First-principles data

- monoclinic HfO2(001) after amination to coverages of 3.8 nm⁻² bridging NH2 and 3.8 nm⁻² bridging OH, reaction O-H* + MoO2Cl2 → O-MoO2Cl* + HCl, 1.06 nm² cell: rev-vdW-DF2//r2SCAN+rVV10 (remark: not checked against measurements; the slab has a lower form) energy of the separated products relative to the separated reactants -0.54 eV
- clean Ru(0001) surface, reaction C8H17S* + H2 → OctSH + H* at a full inhibitor layer of 1-octanethiol (bound by OctSH → C8H17S* + ½ H2; 5.7 per nm²), 1.57 nm² cell: optB88-vdW//r2SCAN+rVV10 (remark: r2SCAN+rVV10 missed its lab check on layers' densities and losses) adsorbed-product state energy with respect to the isolated reactants 0.72 eV, energy of the separated products relative to the separated reactants 3.17 eV, by-product desorption energy 2.45 eV
- clean W(110) surface, reaction MoOF4 → MoF4* + O* at a full inhibitor layer of butanethiol (bound by BuSH → C4H9S* + ½ H2; 6.1 per nm²), 1.48 nm² cell: optB88-vdW//r2SCAN+rVV10 (remark: not checked against measurements; the inhibitors move aside, over an unknown barrier) adsorbed-product state energy with respect to the isolated reactants -1.61 eV
- clean Cu(111) surface, reaction [C6H6N]* + SiH3(NSi2H6) → NSi2H6* + [C6H6N]SiH3 at a full inhibitor layer of aniline (bound by aniline → C6H6N* + ½ H2; 5.4 per nm²), less one molecule per cell,, 1.48 nm² cell: r2SCAN+rVV10 (remark: not checked against measurements; other bonds change too) energy of the separated products relative to the separated reactants 0.13 eV
- bare (100) face of TiN, reaction NiCp2 → Ni(C5H5)* + C5H5* (NiCp2 = bis(cyclopentadienyl)nickel), 1.16 nm² cell: optB88-vdW//r2SCAN+rVV10 (remark: not checked against measurements) adsorbed-product state energy with respect to the isolated reactants -3.22 eV
- amorphous WO3 with 4.1 OH per nm² (a model of tungsten's native oxide), reaction O-H* + MoO2Cl2 → O-MoO2Cl* + HCl at a full inhibitor layer of trimethoxy(propyl)silane (bound by Si(nPr)(OMe)3 + H* → SiC5H13O2* + CH4O; 2.0 per nm²), less one molecule per cell,, 1.46 nm² cell: HSE06-D3(BJ)//r2SCAN+rVV10 (remark: not checked against measurements; one patch of a glass that a learned potential made) adsorbed-product state energy with respect to the isolated reactants -0.58 eV
- α-cristobalite SiO2(101) with 4.9 Cl per nm², reaction MoOCl4 → MoOCl4* (with its Mo=O added across a bond of the surface's Si, which opens), 1.63 nm² cell: r2SCAN+rVV10 (remark: not checked against measurements) adsorbed-product state energy with respect to the isolated reactants 1.50 eV
- β-Si3N4(0001) with 6.0 OH and 6.0 NH per nm², carrying the product of O-H* + RuCpEt(CO)2 → O-Ru(C5H5)(CO)2* + C2H6, reaction Ru(C5H5)(CO)2* + H2 → RuH(CO)2* + CpH, 1.50 nm² cell: ωB97M-V//r2SCAN+rVV10 (remark: not checked against measurements; the slab has a lower form) adsorbed-product state energy with respect to the isolated reactants 0.25 eV, energy of the separated products relative to the separated reactants 1.67 eV, reaction energy between isolated reactants and isolated products, surface annealed 1.20 eV, by-product desorption energy 1.42 eV